Calculated properties

Mo<sub>2</sub>PtRh (#47) by PBEsol -> density of states within about 0.2 eV of the Fermi level 0.762 states/eV per atom, mean Fermi velocity 4.302 10⁵ m/s, shear modulus (Hill average) 164.3 GPa, Young's modulus (Hill average) 416.6 GPa, Poisson's ratio (Hill average) 0.268, longitudinal speed of sound in a polycrystal 6.094 km/s
anti-ThCr2Si2-type Er2BiO2 (I4/mmm) by AM05+U -> density of states within about 0.2 eV of the Fermi level 1.934 states/eV per atom, spin polarisation near the Fermi level -90.54 %, largest spin moment on one atom 2.678 μB